DFT results

Zr(0001)/NbBO4(100) interface by r²SCAN+rVV10 → shortest distance across 2.22 Å, interface dipole -0.529 eV
P21/c XeF3(10-1) on Fm-3m BaF2(111) by r²SCAN+rVV10 with HSE06 band edges → valence offset (film less substrate) -0.00795 eV, conduction offset (film less substrate) -4.61 eV